DFT results

Compound & Case & Method & Remark & D_0 [eV] \\
\hline
the gas-phase dissociation MgCl(OH) → MgCl + OH & - & PBE0-D3(BJ)//ωB97X-D3(BJ) & not checked against measurements & 4.37 \\
loss of OH from W(OH)₄ to give W(OH)₃ in the gas phase & - & PBE0-D3(BJ)//ωB97X-D3(BJ) & not checked against measurements; a ground state's spin is unsure & 4.22 \\
dissociation of gaseous CH$_2$OH into CH$_2$ and OH & parent molecule: hydroxymethyl radical & CCSD(T)//ωB97X-D3(BJ) & not checked against measurements & 4.49 \\
reaction MoF$_2$(g) → MoF(g) + F(g) & - & B2GP-PLYP-D3(BJ)//ωB97X-D3(BJ) & not checked against measurements & 5.28 \\
the gas-phase dissociation (CH2SiCl2)2 → C2H3Cl4Si2 (SMILES Cl[Si]1(Cl)[CH][Si](Cl)(Cl)C1) + H & parent molecule: 1,1,3,3-tetrachloro-1,3-disilacyclobutane & r2SCAN-D4//ωB97X-D3(BJ) & not checked against measurements & 4.04 \\
the gas-phase dissociation Ta(NEt)Cl3 → Ta(NEt)Cl2 + Cl & - & PBE0-D3(BJ)//ωB97X-D3(BJ) & not checked against measurements & 4.89 \\
dissociation of gaseous VCl$_3$(SH) into VCl$_3$ and SH & - & PBE0-D3(BJ)//ωB97X-D3(BJ) & not checked against measurements & 2.25 \\
loss of one Rh atom from Rh(NH$_3$) to give NH$_3$ in the gas phase & - & CCSD(T)//ωB97X-D3(BJ) & not checked against measurements; spin-contaminated; a ground state's spin is unsure; an atom's spin-orbit lowering may be too small & 0.83 \\
gas-phase dissociation PH2(NMe2) → PH2 + NMe2 & - & ωB97M-V//ωB97X-D3(BJ) & not checked against measurements & 2.83 \\
reaction AsH$_2$I(g) → AsHI(g) + H(g) & - & PBE0-D3(BJ)//ωB97X-D3(BJ) & not checked against measurements & 2.82 \\
reaction Si(SiH$_3$)Cl$_3$(g) → Si(SiH$_3$)Cl$_2$(g) + Cl(g) & - & PBE0-D3(BJ)//ωB97X-D3(BJ) & not checked against measurements & 4.49 \\
gas-phase dissociation InF3(OMe2) → InF2(OMe2) + F & - & r2SCAN-D4//ωB97X-D3(BJ) & not checked against measurements & 4.64 \\
gas-phase dissociation Si(OH)3(OEt) → Si(OH)2(OEt) + OH & - & B2GP-PLYP-D3(BJ)//ωB97X-D3(BJ) & not checked against measurements & 5.82 \\
reaction CH$_2$BrI(g) → CHBrI(g) + H(g) & - & r2SCAN-D4//ωB97X-D3(BJ) & not checked against measurements & 3.87 \\
gas-phase dissociation AlMe2(SMe) → AlMe(SMe) + CH3 & - & CCSD(T)//ωB97X-D3(BJ) & not checked against measurements & 3.50 \\
reaction CoCl$_2$Br(g) → CoCl$_2$(g) + Br(g) & - & PBE0-D3(BJ)//ωB97X-D3(BJ) & not checked against measurements & 1.42 \\
dissociation of gaseous Ni(CO)$_2$(PH$_3$) into Ni(CO)(PH$_3$) and CO & - & B2GP-PLYP-D3(BJ)//ωB97X-D3(BJ) & not checked against measurements & 1.85 \\
reaction C$_2$HF(g) → C$_2$F(g) + H(g) & parent molecule: fluoroacetylene & CCSD(T)//ωB97X-D3(BJ) & not checked against measurements & 5.74 \\
the gas-phase dissociation TaHF4 → TaHF3 + F & - & CCSD(T)//ωB97X-D3(BJ) & not checked against measurements & 6.08 \\
the gas-phase dissociation GeCl3(OH) → GeCl3 + OH & - & r2SCAN-D4//ωB97X-D3(BJ) & not checked against measurements & 3.95 \\
gas-phase dissociation SiH(OEt)3 → SiH(OEt)2 + OEt & - & PBE0-D3(BJ)//ωB97X-D3(BJ) & not checked against measurements; a structure keeps a stray imaginary mode & 4.89 \\
dissociation of gaseous BCl(NH$_2$) into BCl and NH$_2$ & - & B2GP-PLYP-D3(BJ)//ωB97X-D3(BJ) & not checked against measurements & 4.14 \\
gas-phase dissociation TiCl3(NMe2) → TiCl2(NMe2) + Cl & - & PBE0-D3(BJ)//ωB97X-D3(BJ) & not checked against measurements & 4.07 \\
gas-phase dissociation W(NtBu)2(NMe2)2 → W(NtBu)(NMe2)2 + NtBu & - & r2SCAN-D4//ωB97X-D3(BJ) & not checked against measurements & 5.42 \\
reaction AlHI$_2$(g) → AlHI(g) + I(g) & - & PBE0-D3(BJ)//ωB97X-D3(BJ) & not checked against measurements & 3.42 \\
the gas-phase dissociation GeMe2(OMe) → GeMe(OMe) + CH3 & - & B2GP-PLYP-D3(BJ)//ωB97X-D3(BJ) & not checked against measurements & 1.50 \\
gas-phase dissociation HfCl2(NEtMe) → HfCl2 + NEtMe & - & ωB97M-V//ωB97X-D3(BJ) & not checked against measurements & 3.91 \\
gas-phase dissociation GaMePh → GaPh + CH3 & - & r2SCAN-D4//ωB97X-D3(BJ) & not checked against measurements & 1.43 \\
loss of OH from Bi(OH)₃ to give Bi(OH)₂ in the gas phase & - & CCSD(T)//ωB97X-D3(BJ) & not checked against measurements & 3.42 \\
the gas-phase dissociation GeMeCl → GeCl + CH3 & - & ωB97M-V//ωB97X-D3(BJ) & not checked against measurements & 2.71 \\
reaction HfS$_2$(g) → HfS(g) + S(g) & - & CCSD(T)//ωB97X-D3(BJ) & not checked against measurements & 4.41 \\
vapor-phase dissociation of [AlI$_3$]2 to two AlI$_3$ molecules & - & r2SCAN-D4//ωB97X-D3(BJ) & not checked against measurements & 0.99 \\